First-principles data

r2SCAN+rVV10 run on (COS)(CO2)7 (P21), (103) surface finished: surface energy = 0.13 J m⁻²
r²SCAN run on Zr3CTe (Cmcm) finished: density ρ = 7.28 g/cm3, decomposition energy ΔEd (compound minus competing phases) = -20 meV per atom, crystal binding energy relative to isolated atoms = 6.29 eV/atom, DOS at the Fermi level = 0.29 per eV per atom